Simulation summary

methylated a-SiO2 slab modeling SiOCH, bearing 2.8 Si-CH3 groups and 1.4 OH groups per nm², reaction O-H* + Ru(EtCp)2 → O-Ru(EtCp)* + EtCpH (Ru(EtCp)2 = bis(ethylcyclopentadienyl)ruthenium) at a full inhibitor layer of (tert-butyl)(dimethylamino)dimethylsilane (bound by SiMe2(tBu)(NMe2) + H* → SiC6H15* + C2H7N; 0.7 per nm²), 1.45 nm² cell | r2SCAN+rVV10 (remark: one patch of a glass that a learned potential made; the slab may have a lower form) | q_Bader of the reacting O atom at the transition state: -1.45 e | q_Bader of the reacting H atom at the transition state: 0.42 e | q_Bader of the reacting Ru atom at the transition state: 0.79 e | q_Bader of the reacting C atom at the transition state: -0.19 e